Simulation summary

monoclinic Ba3Ir4Zn2 [C2/m, No. 12] by r²SCAN -> elastic constant (C44) 29.0 GPa, elastic constant (C55) 18.7 GPa, elastic constant (C66) 15.6 GPa, elastic constant (C15) -9.3 GPa, elastic constant (C25) 12.3 GPa, elastic constant (C35) 19.8 GPa
tetragonal Mg3ZrAu4 [P4/mmm, No. 123] by r²SCAN -> bulk modulus 101 GPa
tetragonal HoB2C2 [P4/mbm, No. 127] by r²SCAN -> mean Bader basin volume (Ho) 14.0 Å³, mean Bader basin volume (B) 3.5 Å³, mean Bader basin volume (C) 14.5 Å³
rhombohedral La2YAg2Al7 [R-3m, No. 166] by r²SCAN -> mean Bader charge (La) 1.09 e, mean Bader charge (Y) 1.66 e, mean Bader charge (Ag) -1.58 e, mean Bader charge (Al) -0.10 e
trigonal CaScPt2Zn2 [P-3m1, No. 164] by r²SCAN -> mean Bader basin volume (Ca) 14.3 Å³, mean Bader basin volume (Sc) 10.7 Å³, mean Bader basin volume (Pt) 28.9 Å³, mean Bader basin volume (Zn) 16.2 Å³
TlCuHfSe3 [Cmcm] by r²SCAN -> elastic constant (C44) 11.0 GPa, elastic constant (C55) 28.6 GPa, elastic constant (C66) 22.2 GPa
Tl3Mg2MnCl9 [P-3m1] by r2SCAN+U+rVV10 -> calculated band gap 4.2 eV
Rh2VAl [I4/mmm] by r²SCAN -> nearest neighbours (Rh–Al) 2.62 Å, nearest neighbours (Rh–V) 2.62 Å